Within MACE-MPA-0 (machine-learned potential), Co2Pt (space group P-3m1) (+2% biaxial strain in the (0001) plane, other dimensions held) is found to have a strain energy of 16.93 meV per atom and an avg. in-plane stress (+ = tension) of 9.861 GPa.
Within HLE17, Ba3Fe2GeO9 (space group P-3m1) (on the lattice of Ba3Fe2SnO9) is found to have a total magnetic moment per atom of 0.6 μ_B/atom.
Within HISS, C34H20F4O2 (space group P-1) (at 4.5 GPa) is found to have a calculated minimum direct band gap of 1.649 eV.
In4Pb3 (space group R-3m) (on the lattice of In4Sn3) was studied in PBEsol, where its DOS within ~0.2 eV of EF equals 0.551 states/eV per atom.